Simulation summary

Q: What does r2SCAN ΔSCF give for a Si atom (bonded to 3 O at 1.63 to 1.65 Å and 1 Si at 2.41 Å; 1.5 Å from the defect's centre; 3.0 Å into the amorphous SiO2 from the electrode's outer plane) at an O vacancy (3.9 Å into the amorphous SiO2 from the electrode's outer plane) in a stack of amorphous SiO2 between TaN(001) electrodes with 4.0 more O per nm² (remark: atoms' shifts narrowly missed their lab check; one small model of the interface; the oxide's binding energies are probably too high)?
A: The Si 2p BE (vs. E_F, calibrated to one measured line) is 102.51 eV.